Simulation summary

compound & symmetry & theory & remark & ΔH$_{f}$ [eV/atom] & measured \\
\hline
Ba3Sr3SnPb2Ge3 & C2 & hybrid DFT (HSE06) & doubtful: it includes the strain energy of another functional's geometry & -0.6 & - \\
hexagonal AuV$_{4}$AsN$_{2}$ & P-6m2, no. 187 & hybrid DFT (HSE06) & doubtful: it includes the strain energy of another functional's geometry & -0.7 & - \\
tetragonal V$_{2}$Ti & I4/mmm, no. 139 & hybrid DFT (HSE06) & doubtful: it includes the strain energy of another functional's geometry & 0.0 & - \\
Y2ZrP3 & I4/mmm & DFT (PBEsol) & - & -1.6 & - \\
monoclinic Al$_{2}$GaCu$_{3}$Se$_{6}$ & C2, no. 5 & DFT-LDA & doubtful: it includes the strain energy of another functional's geometry & -0.5 & - \\
rhombohedral AlInPSb & R3m, no. 160 & PET-OMat-S (machine-learned potential) & - & -0.2 & - \\
tetragonal Ga$_{4}$As$_{2}$PBi & P-42m, no. 111 & PET-OMat-S+D3(BJ) (machine-learned potential) & - & -0.2 & - \\
SrTaNO2 & I4cm & DFT (PBEsol) & - & -2.5 & - \\
orthorhombic In$_{2}$CrSe$_{2}$S$_{2}$ & Imma, no. 74 & hybrid DFT (HSE06) & doubtful: it includes the strain energy of another functional's geometry & -0.7 & - \\
Co2Cu5Al5 & P3m1 & mBEEF & doubtful: it includes the strain energy of another functional's geometry & -0.1 & - \\
Ca2Sb2O7 & Imma & SevenNet-0 (machine-learned potential) & - & -2.2 & - \\
monoclinic Zn$_{6}$HgMgSeSTe$_{6}$ & Cm, no. 8 & SevenNet-l3i5 (machine-learned potential) & - & -0.5 & - \\
cubic InRh$_{2}$Mg & Fm-3m, no. 225 & DFT-LDA & doubtful: it includes the strain energy of another functional's geometry & -0.5 & - \\
SiGeC3 & Cm & RPA@r2SCAN & - & 0.4 & - \\
tetragonal Cs$_{2}$TeCl$_{4}$Br$_{2}$ & I4/mmm, no. 139 & OFR2 & doubtful: it includes the strain energy of another functional's geometry & -1.4 & - \\
WMo2Co2 & I4mm & DFT (r2SCAN) & - & 0.1 & - \\
trigonal WNbHfC$_{3}$ & P3m1, no. 156 & DFT (r2SCAN) & - & -0.6 & - \\
Fe3Co8NiPd & Cm & SCAN+rVV10 & doubtful: it includes the strain energy of another functional's geometry & -0.1 & - \\
WMoSi2 & P4mm & PET-OMat-S (machine-learned potential) & - & -0.3 & - \\
hexagonal Ru$_{3}$Ta & P6$_{3}$/mmc, no. 194 & DFT (PBEsol) & - & -0.2 & - \\
tetragonal PH$_{4}$I & P4/nmm, no. 129 & r2SCAN+D4 & doubtful: it includes the strain energy of another functional's geometry & -0.2 & formation enthalpy = -70 kJ/mol (298 K, relative to white phosphorus) \\
tetragonal BaPdAlSi2 & I-4m2 & r2SCAN+rVV10 & doubtful: it includes the strain energy of another functional's geometry & -0.6 & - \\
trigonal GaInGe$_{2}$Te$_{6}$ & P312, no. 149 & r2SCAN+D3(BJ)-ATM & - & -0.2 & - \\
tetragonal Ru$_{5}$ZrSc$_{4}$ & P4/mmm, no. 123 & r2SCAN+rVV10 & - & -0.6 & - \\
trigonal Co$_{2}$Y$_{3}$ & P-3m1, no. 164 & DFT (r2SCAN) & - & 0.0 & - \\
monoclinic Au$_{5}$Pd$_{5}$Mg$_{2}$ & C2/m, no. 12 & MS-PBEl & doubtful: it includes the strain energy of another functional's geometry & -0.4 & - \\
Nb4SeS & Imma & rVV10 & - & -0.6 & - \\
monoclinic Cd$_{4}$Pt$_{2}$Y$_{3}$ & C2/m, no. 12 & DFT (r2SCAN) & - & -0.7 & - \\
orthorhombic WTiZrSi$_{2}$ & Cmmm, no. 65 & DFT (r2SCAN) & - & -0.7 & - \\
rhombohedral TiInK$_{2}$Cl$_{6}$ & R-3, no. 148 & DFT (r2SCAN) & - & -1.9 & - \\
monoclinic Cr$_{3}$K$_{2}$CsTe$_{6}$ & C2/m, no. 12 & DFT (PBEsol) & - & -0.5 & - \\
ScPt2Si & Cmcm & hybrid DFT (HSE06) & - & -1.3 & - \\